[r2SCAN+rVV10] clean copper (111) surface, reaction [C4H9S]* + HfCp(NMe2)3 → NMe2* + [C4H9S]Hf(C5H5)(NMe2)2* (HfCp(NMe2)3 = (cyclopentadienyl)tris(dimethylamido)hafnium) at a full inhibitor layer of diethyl sulfide (bound by Et2S → C4H9S* + ½ H2; 2.7 per nm²), less one molecule per cell,, slab cell with a surface area of 1.48 nm² (remark: an unconfirmed saddle): Hf–S distance between the reacting atoms in the transition state = 2.71 angstrom, Hf–N distance between the reacting atoms in the transition state = 3.70 angstrom, N–Cu distance between the reacting atoms in the transition state = 1.96 angstrom